According to HSE06, Ge on Si's site next to S on O's site in α-quartz SiO2 (P3221) (charge +1, spin 1/2, about C1 symmetry, nucleus: S with 1 Si at 2.18 Å and 1 Ge at 2.25 Å, part of the defect and with the most spin) has a quadrupole coupling constant (QCC) eQV_zz/h for sulfur-33 of -30.6 MHz, a η of 0.64, a local spin population from Voronoi analysis of 0.834 electrons, a spin-up minus spin-down s occupation in the atom's PAW sphere of 0.017 electrons, a p-projected spin magnetization within the atom's PAW sphere of 0.517 electrons and a d-orbital spin population in the atom's PAW sphere of 0.002 electrons.